cubic Zr3Ag intermetallic (Pm-3m), (221) facet | r2SCAN+rVV10 | E_surf 1.90 J m-2
CdZnAs4 (Cc), (101) surface | r²SCAN | E_surf 0.53 J m-2
hexagonal potassium tin antimonide KSnSb (0001) surface (P63mc) | r2SCAN+rVV10 | E_surf 0.45 J m-2
monoclinic lead nickel oxide Pb2Ni3O8 (31-1) surface (C2/m), non-spin-polarized | r2SCAN+U (remark: may be polar) | E_surf 1.16 J m-2
rhombohedral scandium rhodium oxide ScRhO3 (11-23) surface (R3c) | r2SCAN+rVV10 (remark: may be polar) | E_surf 2.12 J m-2
WO3 (P6), (12-30) surface | r²SCAN (remark: may be polar) | E_surf 0.96 J m-2
trigonal gallium aluminum arsenide Ga2AlAs3 (01-14) surface (P3m1) | r²SCAN | E_surf 0.77 J m-2
triclinic Sn7Te2Cl10 (3-20) surface (P1) | r2SCAN+rVV10 (remark: may be polar) | E_surf 0.24 J m-2
cubic lead aluminum tantalum oxide Pb2AlTaO6 (110) surface (Fm-3m) | r²SCAN | E_surf 1.06 J m-2
TaIrSi (F-43m), (311) surface | r2SCAN+rVV10 (remark: may be polar) | E_surf 3.21 J m-2
HgBeTe2 (Pna21), (010) surface | r2SCAN+rVV10 | E_surf 0.34 J m-2
tetragonal tantalum tungsten arsenide Ta4WAs5 (312) surface (I41) | r2SCAN+rVV10 | E_surf 2.14 J m-2